crystal & space group & case & method & result \\
\hline
Pt2TaTi & No. 123 & - & r²SCAN & interband imaginary permittivity ε″ at 3 eV 14; interband imaginary permittivity ε″ at 5 eV 12 \\
AuNb3C2 & No. 194 & - & r²SCAN & modulus of rigidity 93.5 GPa; Young's modulus 246 GPa; transverse contraction ratio 0.32; crystallographic density Dx 9.99 g/cm³; bulk modulus 226 GPa; universal anisotropic index 0.23 \\
Ba2PdCuBi2 & P-6m2 & - & r2SCAN+rVV10 & Drude plasma energy ħΩ_p 2.98 eV; Fermi velocity vF (rms) 6.39 ×10⁵ m/s; ρ0 × λ 36.8 ×10⁻¹⁶ Ω m²; lowest free-carrier plasma energy 0.24 eV; largest intraband plasma frequency 3.65 eV; ρ × λ (best axis) 24.6 ×10⁻¹⁶ Ω m² \\
C13H12Cl2N2OZn & No. 2 & - & r2SCAN+rVV10 shifted to the HSE06 gap & n(0) 1.86; ε_inf 3.47; refractive index at 589 nm 2.00; zero-frequency electronic birefringence Δn(0) 0.578; birefringence (λ = 589 nm) 0.843; photon energy at which the direct absorption coefficient reaches 1 μm⁻¹ 2.94 eV \\
ZnFeTi & No. 107 & - & r²SCAN & elastic stiffness constant C11 132 GPa; elastic stiffness constant C12 127 GPa; elastic stiffness constant C13 85.5 GPa; elastic stiffness constant C33 179 GPa; elastic stiffness constant C44 68.4 GPa; elastic stiffness constant C66 70.1 GPa \\
Sn4Pt2La3 & No. 12 & 119Sn Mössbauer spectroscopy & r²SCAN & average isomer shift relative to CaSnO3 or SnO2 1.87 mm/s \\
Ag2Te2S & No. 12 & - & r2SCAN+rVV10 & V/N 26.8 Å3/atom \\
AlGa8Y2 & No. 123 & - & r²SCAN & unscreened Drude plasma energy 5.64 eV; lowest principal unscreened plasma frequency 5.52 eV; lowest-energy plasmon 14.11 eV; quasi-static Q_LSPR (−ε1/ε2) at 633 nm 0.67; solar energy absorption of an opaque layer 24 %; T_lum (film thickness 10 nm) 14 % \\
YbMoO4Cl & P-1 & - & HSE & computed Eg 3.53 eV \\
CoKF6 & No. 166 & - & r2SCAN+U & computed Eg 1.40 eV \\
SrAg2As2 & P4/nmm & - & r²SCAN & abs. cross section per particle volume (small sphere in water, 400–700 nm) 18 μm²/μm³; abs. cross section per particle volume (small sphere in water, 700–1350 nm) 9.5 μm²/μm³ \\
Gd3BiRh4O14 & R-3m & - & r²SCAN & magnitude of e²qQ/h at the Bi site 85.1 MHz; highest Bi NQR frequency 14.2 MHz \\